DFT results

[M11-L] SrSe2 (C2/c): calculated band gap = 1.32 eV
[DD-r2SCANH] trigonal Rb3ClBr2 (No. 164): calculated band gap = 7.53 eV
[DFT-PBEsol] rhombohedral K3Cu3As2 (No. 166), on the lattice of K3Cu3P2: calculated band gap = 1.11 eV
[DFT-HSE06] monoclinic Ag2B2SSe3 (No. 5): calculated band gap = 2.56 eV